DFT results

## ZrHf₅N₅ (C2/m), neutral vacant Hf site (site 1 of 3), 44-atom cell, chemical potentials of the pure elements
HSE results
remark: doubtful: it includes the strain energy of another functional's geometry
formation energy: 2.23 eV

## W₃V₂N₅ (P6̄m2)
LDA results
density of states within about 0.4 eV of the Fermi level: 0.397 states/eV per atom

## Al₄Ga₃ZnSr₂ (P4̄m2)
HSEsol results
density of states within about 0.4 eV of the Fermi level: 0.201 states/eV per atom

## AgAlTe2 (I-42d)
GGA-PBEsol results
bulk modulus: 51 GPa

## Ti5TaIr2 (P-4m2), neutral Ti vacancy (site 1 of 2), 32-atom cell
vdW-DF-cx results
density of states within about 0.4 eV of the Fermi level: 1.183 states/eV per atom

## ZrTeS₄, substitutional Sb on the Te site in a sheet, on 1 of 6 sublattice sites
PET-OMat-S (machine-learned potential) results
substitution energy: -0.67 eV

## CuCoMgO₄ (Imma), neutral vacant O site (3-fold site), cell size N_atoms = 28
HSE results
calculated widest gap near the Fermi level: 1.097 eV
calculated gap between filled and empty levels: 1.097 eV
net spin moment of the cell: 10 μB
largest spin moment on one atom: 1.741 μB

## LaBaTe₂ (R3̄m)
GGA-PBEsol results
formation energy: -1.68 eV/atom

## Bi₂MnMgS₄Br₂(100) (C2/m), thickness t = 12.5 Å
r2SCAN+SOC results
remark: not the ground state
magnetic moment: 0.50 μB/atom

## Pb₂HgSr₄(0001) (R3̄m), thickness t = 9.2 Å
r²SCAN results
electron affinity: 2.14 eV

## TiCr₂NiO₆ (R3)
HSE results
calculated widest gap near the Fermi level: 3.880 eV
calculated gap between filled and empty levels: 3.880 eV
largest spin moment on one atom: 2.627 μB

## AlCuSc₂ (P4/mmm), neutral vacant Cu site, cell size N_atoms = 32
vdW-DF3-opt1 results
density of states within about 0.4 eV of the Fermi level: 0.789 states/eV per atom

## Zr₄AsSe₅ (C2/m)
TM results
remark: doubtful: it includes the strain energy of another functional's geometry
formation energy: -1.36 eV/atom

## CoMnGe (P6₃/mmc), substitutional Rh on the Co site, on 1 of 12 sublattice sites
HSE results
density of states within about 0.4 eV of the Fermi level: 0.252 states/eV per atom
spin polarisation near the Fermi level: -4.31 %
net spin moment of the cell: 53.49 μB
largest spin moment on one atom: 3.809 μB

## V(001) (Pm3̄n), thickness t = 6.5 Å
r²SCAN results
work function: 4.34 eV
experiment: V (Im-3m): work function = 4.1 eV (W0 in W = W0 + alpha T, extrapolated to 0 K, thermionic emission)

## CoTi2Si2 (P4/mbm), (100) surface, 5.9 Å film
HSE results
work function: 4.13 eV

## Re8CrFeSi6 (I-42m)
LDA results
magnetic moment: 0.12 μB/atom

## Al₈CuPtRh₂ (C222), substitutional Pd on the Cu site, on 1 of 4 sublattice sites
HISS results
density of states within about 0.4 eV of the Fermi level: 0.308 states/eV per atom

## Fe2Co2Al7 (C2/m), (100) surface, 8.9 Å film
GGA-PBEsol results
magnetic moment: 0.29 μB/atom

## Sc2Pd3Sn2 (R3m), (11-20) surface, 4.5 Å film
HSE results
work function: 3.79 eV

## Hf₆N₅ (C2/m)
PET-MAD-S 1.6 (machine-learned potential) results
shear modulus (Hill average): 137.0 GPa
Young's modulus (Hill average): 340.3 GPa
Poisson's ratio (Hill average): 0.242
longitudinal speed of sound in a polycrystal: 5.426 km/s
transverse speed of sound in a polycrystal: 3.166 km/s
elastic Debye temperature: 449.2 K

## In₂La₆C (Fm3̄m), neutral In on the La site, cell size N_atoms = 36
HSE results
density of states within about 0.4 eV of the Fermi level: 0.717 states/eV per atom

## TaZr₃S₈ (R3̄m), substitutional Nb on the Ta site, on 1 of 4 sublattice sites
HSE06+D3(BJ) results
substitution energy: 0.22 eV

## Zn₂CaBaGe₂ (P3̄m1), neutral vacant Zn site, 24-atom cell, chemical potentials of the pure elements
GGA-PBEsol results
formation energy: 1.27 eV

## CuNi(101̄0) (P6₃/mmc), thickness t = 6.4 Å
GGA-PBEsol results
mean distance to the nearest neighbour: 2.411 Å
distance between the film's outermost nuclei: 5.166 Å
shortest distance between two atoms: 2.356 Å

## YSc2CBi (P2/m), Sb substituting for Bi, 1 in 6
PET-MAD-S 1.6 (machine-learned potential) results
substitution energy: -0.66 eV

## Ni₂ScGe₃(101) (I4/mmm), thickness t = 7.7 Å
HISS results
remark: doubtful: it includes the strain energy of another functional's geometry
surface energy: 1.62 J/m2

## YC (C2/m), neutral vacant Y site (5-fold site), in the carbon-rich limit, using a cell of 24 atoms
r2SCAN+rVV10 results
formation energy: 2.95 eV

## Mg₆S₅Se(010) (C2/m), thickness t = 16.6 Å
WC results
ionization potential: 5.02 eV

## CaSr₃Ba₂ (Amm2)
GGA-PBEsol results
formation energy: 0.02 eV/atom

## CuBa₂P₂O₈ (C2/m)
GGA-PBEsol results
remark: not the ground state
largest spin moment on one atom: 0.622 μB

## Al4GaN3As2 (P1)
LDA results
remark: doubtful
electron effective mass: 0.30 m_e